Task: estimate the r²SCAN result for LuSi on SiGe(001).
Answer: interfacial energy per unit area (γ_int) 0.87 J/m2

Q: What does r2SCAN+rVV10 give for the Bi2SiO5(100)/CuCl(100) interface?
A: The work of separation (WoS) is 0.87 J/m2, the minimum distance across the interface d_min is 1.94 Å and the interfacial dipole is -1.27 eV.

Task: estimate the r2SCAN with hybrid band edges result for the a-Zr0.6Si0.4O1.45N0.36–4H-SiC interface (remark: a learned potential made the glass).
Answer: valence band offset (hole barrier) 1.339 eV

Q: What does r2SCAN+rVV10 give for the Tc(10-11)/GdScO3(110) interface?
A: The minimum distance across the interface d_min is 2.07 Å and the interfacial dipole is 2.70 eV.

Task: estimate the r2SCAN+rVV10 result for the ZrMo2(100)/MgSe(100) interface.
Answer: minimum distance across the interface d_min 2.70 Å and interfacial dipole 0.16 eV

Task: estimate the r²SCAN result for Sn substituting for Si at the C54-TiSi2(311)/Si(111) interface (impurity sheet density 0.43×10¹⁴ cm⁻²) (remark: an idealized interface; this method failed its lab check).
Answer: change in electron barrier height upon doping -0.01 eV

Task: estimate the r2SCAN+rVV10 result for CuZn(110) deposited on Mo2C(111) (ζ-Fe2N type).
Answer: interfacial cleavage energy 2.86 J/m2, work of adhesion (lesser of the work of separation and twice the metal surface energy) 2.86 J/m2, Young contact angle θ_Y 39 deg and interlayer distance at the interface 1.50 Å

Task: estimate the r2SCAN+rVV10 with HSE06 band edges result for OsAl2(001) on cubic ZnS(110).
Answer: valence band discontinuity ΔE_v (positive if higher in OsAl2) 1.36 eV and conduction band discontinuity ΔE_c (positive if higher in OsAl2) -1.01 eV

Q: What does r2SCAN+rVV10 with HSE06 band edges give for the Td-WTe2/monolayer PbI2 contact (remark: this method failed a lab check: a barrier's change between two contacts, against spectra)?
A: The p-SBH is 2.174 eV.

Task: estimate the r2SCAN+rVV10 result for Pmmn Cu3Al(100) on R-3c ZnCO3(10-14) (remark: this method failed a lab check: work of separation).
Answer: work of separation (WoS) 0.56 J/m2

Task: estimate the r2SCAN+rVV10 result for the Pa(110)/MgAl2O4(111) interface (remark: this method failed a lab check: work of separation).
Answer: work of separation (WoS) 2.33 J/m2

Q: What does r2SCAN+rVV10 give for the Bi2Se3(0001)/Sb2Te3(0001) interface?
A: The work of separation (WoS) is 0.33 J/m2, the minimum distance across the interface d_min is 3.72 Å and the interfacial dipole is 0.34 eV.